rhombohedral Zr₅Al₂C₃ (R3̄m, rhombohedral) / PET-OMat-S (machine-learned potential) / cell volume per atom 17 A^3/atom